Calculated properties

| crystal | space group | method | atomic volume [A^3/atom] |
|---|---|---|---|
| InGaNBi | Pmn2₁, no. 31 | HISS | 22 |